1. N on O's site in a stack of amorphous ZrO₂ between TiN(001) electrodes, N = 8.6×10¹³ cm⁻², 2.1 Å from the electrode's outermost plane at interface 1, site with 1 Ti and 3 Zr bonds: hybrid DFT (HSE06) (remark: one site in one model; includes another atom's leaving its site; includes a wider rearrangement of the stack; far spins add noise; not checked against measurements) E_f at the electrode's EF (N₂ and O₂ molecule references) 1.69 eV
2. interstitial O in a stack of monoclinic HfO2(010) between TiN(001) electrodes with 7.5 more O per nm², 2.4 Å inside the electrode from interface 1, 9.4×10¹³ per cm²: hybrid DFT (HSE06) (remark: one site in one model; the defect moves or rebonds away from this site; includes a wider rearrangement of the stack; not checked against measurements) E^f at EF of the metal electrode, vs. O₂ molecules -0.57 eV